Simulation summary

orthorhombic Cd2MgMnTe4 [Pmm2]
functional: r2SCAN+rVV10
electrons per atom (filled shells, Cd 4d): 10
band centre from the valence band top (filled shells, Cd 4d): -8.12 eV
electrons per atom (filled shells, Mn 3d): 5.4
band centre from the valence band top (filled shells, Mn 3d): -2.77 eV
electrons per atom (filled shells, Te 5s): 1.9
band centre from the valence band top (filled shells, Te 5s): -10.58 eV

orthorhombic Co5TeY12 [Immm]
functional: DFT-r2SCAN
electrons per atom (filled shells, Te 5p): 4.6
band centre from the Fermi level (filled shells, Te 5p): -4.37 eV

orthorhombic GeRu5Sc6 [Immm]
functional: DFT-r2SCAN
electrons per atom (filled shells, Sc 3d): 1.8
band centre from the Fermi level (filled shells, Sc 3d): -2.02 eV
electrons per atom (filled shells, Ru 4d): 7.5
band centre from the Fermi level (filled shells, Ru 4d): -1.91 eV
electrons per atom (filled shells, Ge 4s): 1.4
band centre from the Fermi level (filled shells, Ge 4s): -9.09 eV

monoclinic As4Ni3PdTiZr2 [Pm]
functional: DFT-r2SCAN
electrons per atom (filled shells, Zr 4d): 3.1
band centre from the Fermi level (filled shells, Zr 4d): -3.11 eV
electrons per atom (filled shells, Ti 3d): 2.9
band centre from the Fermi level (filled shells, Ti 3d): -2.34 eV
electrons per atom (filled shells, Ni 3d): 8.9
band centre from the Fermi level (filled shells, Ni 3d): -2.27 eV

trigonal Cs2DyLuS4 [P-3m1]
functional: r2SCAN+rVV10
electrons per atom (filled shells, Cs 5p): 5.9
band centre from the valence band top (filled shells, Cs 5p): -8.07 eV
electrons per atom (filled shells, Dy 5d): 1.8
electrons per atom (filled shells, Lu 5d): 1.8
electrons per atom (filled shells, Lu 4f): 14
band centre from the valence band top (filled shells, Lu 4f): -3.56 eV

CeNi4B [P6/mmm]
functional: DFT-r2SCAN
electrons per atom (filled shells, B 2p): 2.6
band centre from the Fermi level (filled shells, B 2p): -4.38 eV

orthorhombic AuTe2Y3 [Fddd]
functional: r2SCAN+rVV10
electrons per atom (filled shells, Y 4d): 2.1
band centre from the Fermi level (filled shells, Y 4d): -2.68 eV
electrons per atom (filled shells, Au 5d): 9.5
band centre from the Fermi level (filled shells, Au 5d): -5.28 eV
electrons per atom (filled shells, Te 5s): 1.6
band centre from the Fermi level (filled shells, Te 5s): -12.33 eV

triclinic AsF6H3O [P-1]
functional: r2SCAN+rVV10
electrons per atom (filled shells, H 1s): 0.4
band centre from the valence band top (filled shells, H 1s): -6.83 eV
electrons per atom (filled shells, As 4s): 0.6
band centre from the valence band top (filled shells, As 4s): -8.51 eV
electrons per atom (filled shells, As 4p): 0.9
band centre from the valence band top (filled shells, As 4p): -4.54 eV

cubic AgAlPdZr [F-43m]
functional: DFT-r2SCAN
electrons per atom (filled shells, Zr 4d): 3.1
band centre from the Fermi level (filled shells, Zr 4d): -2.46 eV
electrons per atom (filled shells, Pd 4d): 9.2
band centre from the Fermi level (filled shells, Pd 4d): -3.54 eV
electrons per atom (filled shells, Ag 4d): 9.7
band centre from the Fermi level (filled shells, Ag 4d): -5.69 eV

Ni5Cu2Zn [I4/mmm]
functional: DFT-r2SCAN
electrons per atom (filled shells, Ni 3d): 8.9
band centre from the Fermi level (filled shells, Ni 3d): -1.80 eV
electrons per atom (filled shells, Cu 3d): 9.7
band centre from the Fermi level (filled shells, Cu 3d): -2.98 eV
electrons per atom (filled shells, Zn 3d): 10
band centre from the Fermi level (filled shells, Zn 3d): -7.30 eV

cubic AgCdSb [F-43m]
functional: r2SCAN+rVV10
electrons per atom (filled shells, Ag 4d): 9.8
band centre from the Fermi level (filled shells, Ag 4d): -5.48 eV
electrons per atom (filled shells, Cd 4d): 10
band centre from the Fermi level (filled shells, Cd 4d): -9.37 eV
electrons per atom (filled shells, Sb 5s): 1.8
band centre from the Fermi level (filled shells, Sb 5s): -9.48 eV

tetragonal BaPt2SnZn [I-4m2]
functional: DFT-r2SCAN
electrons per atom (filled shells, Ba 5p): 6.0
band centre from the Fermi level (filled shells, Ba 5p): -13.33 eV
electrons per atom (filled shells, Pt 5d): 9.3
band centre from the Fermi level (filled shells, Pt 5d): -3.15 eV
electrons per atom (filled shells, Zn 3d): 10
band centre from the Fermi level (filled shells, Zn 3d): -7.30 eV

monoclinic O8SnV3 [Cm]
functional: r2SCAN+U
electrons per atom (filled shells, Sn 5s): 0.6
band centre from the valence band top (filled shells, Sn 5s): -8.55 eV
electrons per atom (filled shells, Sn 5p): 0.8
band centre from the valence band top (filled shells, Sn 5p): -6.18 eV
electrons per atom (filled shells, V 3d): 2.9
band centre from the valence band top (filled shells, V 3d): -3.76 eV

monoclinic Bi2O8PuTl [C2/m]
functional: DFT-r2SCAN
electrons per atom (filled shells, Bi 6p): 1.2
band centre from the valence band top (filled shells, Bi 6p): -4.25 eV
electrons per atom (filled shells, Pu 6d): 1.6
band centre from the valence band top (filled shells, Pu 6d): -4.40 eV
electrons per atom (filled shells, Pu 5f): 4.8
band centre from the valence band top (filled shells, Pu 5f): -2.66 eV

orthorhombic GaPZr2 [Cmcm]
functional: DFT-r2SCAN
electrons per atom (filled shells, Zr 4d): 3.1
band centre from the Fermi level (filled shells, Zr 4d): -2.67 eV
electrons per atom (filled shells, Ga 4s): 1.1
band centre from the Fermi level (filled shells, Ga 4s): -6.83 eV
electrons per atom (filled shells, Ga 4p): 2.4
band centre from the Fermi level (filled shells, Ga 4p): -2.63 eV

tetragonal Be2Ru2Sc [P4/mbm]
functional: DFT-r2SCAN
electrons per atom (filled shells, Sc 3d): 1.8
band centre from the valence band top (filled shells, Sc 3d): -2.35 eV
electrons per atom (filled shells, Ru 4d): 7.3
band centre from the valence band top (filled shells, Ru 4d): -2.40 eV

monoclinic CFSc3Se [P21/m]
functional: DFT-r2SCAN
electrons per atom (filled shells, Sc 3d): 1.6
band centre from the Fermi level (filled shells, Sc 3d): -2.81 eV
electrons per atom (filled shells, C 2p): 3.5
band centre from the Fermi level (filled shells, C 2p): -2.63 eV
electrons per atom (filled shells, Se 4p): 4.8
band centre from the Fermi level (filled shells, Se 4p): -4.38 eV

orthorhombic GeRh2Sb [Pmc21]
functional: DFT-r2SCAN
electrons per atom (filled shells, Rh 4d): 8.4
band centre from the Fermi level (filled shells, Rh 4d): -2.88 eV
electrons per atom (filled shells, Ge 4s): 1.5
band centre from the Fermi level (filled shells, Ge 4s): -8.96 eV
electrons per atom (filled shells, Ge 4p): 2.6
band centre from the Fermi level (filled shells, Ge 4p): -3.75 eV

Cr3Al9Si [P63/mmc]
functional: DFT-r2SCAN
electrons per atom (filled shells, Cr 3d): 5.5
band centre from the Fermi level (filled shells, Cr 3d): -1.98 eV
electrons per atom (filled shells, Al 3p): 2.1
band centre from the Fermi level (filled shells, Al 3p): -4.17 eV
electrons per atom (filled shells, Si 3p): 2.8
band centre from the Fermi level (filled shells, Si 3p): -4.69 eV

monoclinic CaCl5GeTl [C2/c]
functional: r2SCAN+rVV10
electrons per atom (filled shells, Tl 6s): 2.0
band centre from the valence band top (filled shells, Tl 6s): -3.19 eV
electrons per atom (filled shells, Tl 6p): 0.7
electrons per atom (filled shells, Ge 4s): 1.9
band centre from the valence band top (filled shells, Ge 4s): -5.53 eV
electrons per atom (filled shells, Ge 4p): 1.6

orthorhombic Ba2InSi [Amm2]
functional: DFT-r2SCAN
electrons per atom (filled shells, Si 3p): 3.7
band centre from the Fermi level (filled shells, Si 3p): -1.47 eV

β2-F6Na2Th
functional: DFT-r2SCAN
electrons per atom (filled shells, Th 6d): 1.1
band centre from the valence band top (filled shells, Th 6d): -2.32 eV
electrons per atom (filled shells, Th 5f): 0.5
band centre from the valence band top (filled shells, Th 5f): -1.48 eV
electrons per atom (filled shells, F 2p): 5.6
band centre from the valence band top (filled shells, F 2p): -1.20 eV

monoclinic AgCeO12P4 [P21/c]
functional: r2SCAN+U
electrons per atom (filled shells, Ag 4d): 10
band centre from the valence band top (filled shells, Ag 4d): -2.44 eV
electrons per atom (filled shells, Ce 5d): 1.0
band centre from the valence band top (filled shells, Ce 5d): -6.27 eV
electrons per atom (filled shells, Ce 4f): 1.2
band centre from the valence band top (filled shells, Ce 4f): -0.22 eV

orthorhombic FO3RbS [Pnma]
functional: DFT-r2SCAN
electrons per atom (filled shells, Rb 4p): 6.0
band centre from the valence band top (filled shells, Rb 4p): -7.84 eV
electrons per atom (filled shells, S 3p): 1.3
band centre from the valence band top (filled shells, S 3p): -5.86 eV
electrons per atom (filled shells, O 2p): 4.9
band centre from the valence band top (filled shells, O 2p): -2.49 eV